Simulation summary

| Formula | Symmetry | Case | Theory | Remark | Result |
|---|---|---|---|---|---|
| Cu2Ce2O2TeS | Imma | - | SOGGA | - | net spin moment 0.25 μB/atom |
| Ir2Ca2O7 | I41/amd | S_O defect (next to 2 Ir), substitution level 1/28 | SevenNet-l3i5 (machine-learned potential) | - | substitution energy E_sub 2.36 eV |
| SrCuO2 | Cmcm | (100) surface, 3.6 Å film | PBEsol | - | surface energy per unit area 0.77 J/m² |
| In2CuAgTe4 | I-42m | - | r2SCAN | - | bulk modulus 45 GPa |
| CdCs3H5 | I4/mcm | - | HSE06 | - | computed max. energy gap near EF 3.644 eV; computed E_gap (HOMO-LUMO) 3.644 eV |
| SnGeS2Se2 | P21/m | sheet, 4-layer-thick film | EV93 | doubtful | electron effective mass m* 0.36 m₀ |
| PtCaAs | P-6m2 | - | LDA | doubtful: it includes the strain energy of another functional's geometry | formation energy -1.03 eV atom⁻¹ |
| MgSc2ZrO | P4/mmm | neutral Sc vacancy, 40-atom cell, from the pure elements | r2SCAN+SOC | - | energy of formation 1.78 eV |
| PbLiTeF | P4/nmm | - | HSE12 | - | computed band gap Eg 1.99 eV |
| Fr4ClBr3 | Pm-3m | neutral Fr vacancy (next to 6 Br), 32-atom cell, from the pure elements | PBEsol | - | energy of formation 4.64 eV |
| K2UO4 | I4/mmm | - | HSE06 | - | computed band gap Eg 3.98 eV |
| TaTe2Se2 | Pma2 | - | MACE-MPA-0 (machine-learned potential) | - | polycrystalline transverse sound velocity 1.810 km/s; Debye temperature (elastic) 200.0 K |
| Cd5S2Se3 | R3m | (11-20) surface, 6.3 Å film | PBEsol | - | computed band gap Eg 1.57 eV |
| GaPd2Sr2 | C2/c | - | PBEsol | - | Debye temperature (elastic) 233.6 K |
| NiAs-type TiSe | P63/mmc | Fe substituting for Ti, 1 in 18 | r2SCAN | - | density of states within about 0.4 eV of the Fermi energy 0.681 states/eV per atom; spin polarisation in the vicinity of the Fermi level -0.69 %; total spin moment per cell 5.195 Bohr magnetons; largest single-site spin moment (m_max) 3.026 Bohr magnetons |
| NiCoGe4 | Fmmm | Sn_Ge defect, substitution level 1/16 | LDA | doubtful: it includes the strain energy of another functional's geometry | substitution energy E_sub 0.46 eV |